DFT results

rutile TiO2 with 3 V for Ti and 1 Li for Ti in 16 formula units, lowest arrangement found, stress-free, space group P1, the ideal rutile cell's axes a ≤ b by PBEsol (remark: not checked against measurements; functionals disagree on whether it's polar; undoped rutile TiO2 comes out much too soft; includes local shifts around the defects) => average polar shift of Ti in the a direction 0.004 Å, b component of the average Ti polar displacement 0.010 Å, mean polar displacement Δ_Ti along c 0.053 Å
8-formula-unit CaTiO$_3$ perovskite supercell with 1 Sr substituted for Ca and 1 Zr for Ti, stress-free P1 structure, one SQS configuration, axes of the pseudocubic cell with a ≤ b ≤ c by LDA (remark: not checked against measurements; the perovskite cell's tilts and polarity may come from its cation order; includes local shifts around the defects) => average polar shift of Ti in the a direction 0.004 Å, b component of the average Ti polar displacement 0.001 Å, mean polar displacement Δ_Ti along c 0.043 Å
perovskite BaTiO3 with 2 Y for Ba and 2 Al for Ti in 8 formula units, one quasi-random cell, stress-free, space group Cm, pseudocubic axes a ≤ b ≤ c by LDA (remark: not checked against measurements; includes local shifts around the defects) => average polar shift of Ti in the a direction 0.015 Å, b component of the average Ti polar displacement 0.015 Å, mean polar displacement Δ_Ti along c 0.115 Å
perovskite CaTiO3 with 4 Na for Ca and 4 Nb for Ti in 8 formula units, one quasi-random cell, stress-free, space group P1, pseudocubic axes a ≤ b ≤ c by r2SCAN+rVV10 (remark: not checked against measurements; the perovskite cell's tilts and polarity may come from its cation order; includes local shifts around the defects) => average polar shift of Ti in the a direction 0.002 Å, b component of the average Ti polar displacement 0.022 Å, mean polar displacement Δ_Ti along c 0.110 Å